DFT results

formula, space group, case, method, remark, result, experiment
MgVO3, "Cmcm, #63", "biaxial ε∥ = -3%, (010) plane", GGA-PBEsol, -, R(589 nm) 8.297 %; real part of the complex refractive index at 589 nm 1.743; extinction coefficient κ (λ = 589 nm) 0.281; real part of the complex refractive index at 193 nm 2.030, -
CdHg3Te4, "Amm2, #38", -, vdW-DF, -, cell volume per atom 39.4 Å^3/atom, -
Ti2Co4Al3, "P-3m1, #164", -, LDA, doubtful, cell volume per atom 12.0 Å^3/atom, -
CoPd, "Pmma, #51", at 20 GPa, LDA, -, net magnetization 1.06 μB/atom, CoPd (phase not stated) at ambient pressure: saturation moment per atom = 1.16 μB